Computed values

[r2SCAN meta-GGA] YCo2 (#194): net magnetization = 0.8 μ_B/atom [experiment: YCo2 (amorphous): saturation moment per atom 1.07 μB (per Co atom, extrapolated to 0 K)]
[an optimally tuned hybrid (PBE-based, with a spin-orbit correction)] Li3CuS2 (Ibam): theoretical band gap indirectness (E_dir − E_g) from the optimally tuned hybrid = 0.03 eV
[HSE06 hybrid DFT] K6LaSb3 (#12): theoretical band gap = 1.7 eV
[r2SCAN+U+rVV10] vanadium dioxyfluoride (#31): density = 3.72 g/cm3, formation energy ΔE_cp relative to the most competing phases = 38 meV atom⁻¹
[GGA-PBEsol] KCu2S2 (I4/mmm): formation energy per atom = -0.6 eV/atom
[HSE06 hybrid DFT] AgScSe2 (#164): theoretical min. direct gap = 2.26 eV, density = 5.88 g/cm3, formation energy ΔE_cp relative to the most competing phases = 7 meV atom⁻¹ [experiment: AgScSe2 (orthorhombic, AgErSe2 type, P212121): density 5.33 g/cm³ (X-ray density)]
[r2SCAN+U] strontium manganite (#186): density = 5.02 g/cm3
[HSE06 hybrid DFT] matlockite-type BaIF (P4/nmm): theoretical min. direct gap = 4.92 eV
[GGA-PBE] Cs3CrCl6 (P21/c): net magnetization = 0.0 μ_B/atom
[HSE06 hybrid DFT] HfNbSCl7 (#5): theoretical min. direct gap = 2.35 eV
[HSE06 hybrid DFT] RbAuCl2 (#12): theoretical band gap = 4.3 eV
[GGA-PBE] MgNiMn2F8 (#71): net magnetization = 0.7 μ_B/atom